Simulation summary

Calculations on triclinic AgAsSe<sub>2</sub> (P-1, No. 2) with PBEsol yield an enthalpy of formation of -0.1 eV per atom. Experimentally, AgAsSe2 (phase not stated) has a formation enthalpy of -54.4 kJ/mol (298 K, EMF).

Calculations on cubic Pd<sub>2</sub>ZnAl (Fm-3m, No. 225) with r2SCAN yield an enthalpy of formation of -0.7 eV per atom.

Calculations on LiTiIO6 (R-3) with r2SCAN+rVV10 yield an enthalpy of formation of -1.6 eV per atom.

With r2SCAN+rVV10, we obtain for In2TiO5 (Cmcm) an enthalpy of formation of -2.4 eV per atom.

Calculations on Mg2SnTe3 (P63/mmc) with r2SCAN+rVV10 yield an enthalpy of formation of -0.7 eV per atom.

Calculations on tetragonal Zr<sub>2</sub>SiO<sub>6</sub> (I4<sub>1</sub>/a, No. 88) with r2SCAN yield an enthalpy of formation of -3.4 eV per atom.

Calculations on rhombohedral CaBe<sub>8</sub>N<sub>6</sub> (R-3, No. 148) with r2SCAN yield an enthalpy of formation of -1.0 eV per atom.

Calculations on tetragonal ZnS (P4<sub>2</sub>/mnm, No. 136) with r2SCAN+rVV10 yield an enthalpy of formation of -0.9 eV per atom. Experimentally, ZnS (β, F-43m) has a formation enthalpy of -203 kJ/mol.